First-principles data

Calculations on NiMn (Amm2) (external pressure of 5 GPa) with r2SCAN+rVV10 yield a near-Fermi-level density of states (DOS, window half-width ≈ 0.4 eV) of 0.905 states/eV per atom and a largest on-site spin moment of 3.105 Bohr magnetons.
With GGA-PBEsol, we obtain for Nb3AlC2 (P63/mmc) a near-Fermi-level density of states (DOS, window half-width ≈ 0.4 eV) of 0.286 states/eV per atom, a Voigt–Reuss–Hill shear modulus of 146.3 GPa, a modulus of elasticity (Hill average) of 357.4 GPa, a C11 of 408.8 GPa, a C12 of 110.1 GPa and a C13 of 133.8 GPa.